First-principles data

At the HISS level, the Ge dangling bond backed by Si_2Ge, with added Cl, in the interface region of SiO$_{2}$ on a strain-relaxed Si$_{0.5}$Ge$_{0.5}$(001) substrate (0.5 Å into the Si0.5Ge0.5 from interface 2) (remark: one site in one model; the site was built around H, so may be tight; a lower structure may be missing; not checked against measurements) shows a reaction energy ΔE of passivation by atom exchange with Cl$_{2}$ molecules, for a Fermi level in the middle of the Si$_{0.5}$Ge$_{0.5}$ band gap (ΔE < 0 if exothermic) of -1.94 eV and a passivation energy ΔE$_{pass}$ with HCl as precursor and 1/2 H$_{2}$ as by-product (negative = exothermic), E$_{F}$ at midgap of Si$_{0.5}$Ge$_{0.5}$ of -0.92 eV.
According to r²SCAN, the N_2O≡Si• dangling bond with added Cl, near the Si$_{2}$N$_{2}$O/Si(001) interface (3.4 Å into the amorphous Si2N2O from interface 2) (remark: one site in one model; the site was built around H, so may be tight; a lower structure may be missing; not checked against measurements) has an energy change on passivation, with atoms exchanged with Cl$_{2}$ molecules and the Fermi level at the centre of the silicon band gap (negative if energy is released) of -0.38 eV and a ΔE$_{rxn}$ for passivation (HCl in, 1/2 H$_{2}$ out, E$_{F}$ at Si midgap, neg. = exothermic) of 0.59 eV.